Computed values

compound, symmetry, system, method, remark, result
MoCo3, No. 139, with the lattice vectors of MoPt3, r2SCAN meta-GGA, doubtful, electronic density of states near the Fermi level (within about 0.2 eV) 0.955 states/eV per atom; average Fermi velocity 2.497 10⁵ m/s; spin polarization P close to the Fermi level -24.83 %; maximum site-projected spin moment 1.852 μB
Y3Ru2Zn4, No. 12, -, HSE06 hybrid DFT, -, electronic density of states near the Fermi level (within about 0.2 eV) 0.435 states/eV per atom